Task: estimate the r²SCAN result for SrAgTeF (No. 129).
Answer: Hill-averaged shear modulus G_H 23.23 GPa, Hill Young's modulus E_H 60.64 GPa, elastic stiffness c11 96.24 GPa, elastic stiffness c12 29.32 GPa and elastic stiffness c13 40.20 GPa

Q: What does HSE06 give for In4Ga3N2As5 (No. 160)?
A: The calculated electronic band gap is 0.00 eV.

Task: estimate the PBEsol result for BaPdS3 (No. 194) (remark: without LO-TO splitting).
Answer: highest-frequency Γ mode without LO–TO splitting 339 cm⁻¹

Task: estimate the r²SCAN result for VNbCN (No. 12) (at 12 GPa).
Answer: volume per atom 9.7 Å3/atom

Q: What does r²SCAN give for BeNa2F4 (No. 121)?
A: The effective mass of electrons is 0.62 m_0.

Q: What does r²SCAN give for LiLuCl4 (I41/a) (+1.2% biaxial strain in the (100) plane)?
A: The volume per atom is 22.0 Å3/atom.

Task: estimate the B3PW91 result for Sr6SbP5 (No. 157).
Answer: calculated electronic band gap 1.45 eV

Q: What does r²SCAN give for CrOF2 (No. 15)?
A: The density is 3.898 g/cc, the average distance from each atom to its closest neighbor is 1.847 angstrom, the lattice parameter a is 8.352 angstrom, the cell parameter along the b axis is 5.025 angstrom, the lattice parameter c is 5.212 angstrom and the angle between the a and c axes of the conventional cell is 124.3 °.

Q: What does EAM (force field) give for Ta3W13 (No. 38)?
A: The volume per atom is 16.2 Å3/atom.

Q: What does HSE06 give for Li3N (lithium nitride) (No. 63)?
A: The energy at which optical absorption first reaches 10 per micrometre is 3.720 eV, the reflectivity at 589 nm is 13.79 %, the 589 nm refractive index is 2.182, the extinction coefficient at 589 nm is 0.000, the 193 nm refractive index is 1.855 and the extinction coefficient at 193 nm is 1.886.
As measured, Li3N (P6/mmm) has a refractive index of 2.12 (at 589 nm).

Task: estimate the r²SCAN result for SnCdSSe (P2/m) (-0.8% biaxial strain in the (001) plane).
Answer: median of the optical transition energies 3.182 eV, strain-induced change in total energy 1.017 meV/atom and average in-plane normal stress (+ tensile, − compressive) -0.762 GPa

Q: What does r²SCAN give for Mg2YAsO6 (No. 146) (R3 ordering, 46% unlike pairs)?
A: The calculated electronic band gap is 4.53 eV.